We ran r²SCAN on Mg5Tl (space group Cm) and found that its formation energy per atom is 0.00 eV/atom.